Computed values

LAK on r2SCAN geometries gives a Ga atom (bonded to 4 O; 3.77 Å from the defect) at an O vacancy (charge 0; the missing O was bonded to 3 Ga; nearest metals Ga at 1.4 Å, Ga at 1.6 Å, Ga at 2.8 Å, Ga at 3.2 Å and Ga at 3.4 Å) in amorphous In-Ga oxide (In:Ga = 1:5) (remark: such values missed their lab check; a learned potential made the glass) a C_Q(⁷¹Ga) of 13.2 MHz.